First-principles data

[GGA-PBEsol] CaAlGe in P63mc: ΔHf = -0.45 eV atom⁻¹
[GGA-PBEsol] hexagonal LaIr2In6Ga3 in P6/mmm, hexagonal: V/N = 21.2 Å3/atom
[the Wannier-Mott model (on r2SCAN's masses and permittivity)] tetragonal Zn4AsTe2Br in I-4, tetragonal: a_exc (Wannier-Mott) = 40.3 angstrom, Wannier-Mott exciton binding energy = 0.025 eV
[r²SCAN] LiCa2MnH6 in Fm-3m: net spin moment = 0.00 μB/atom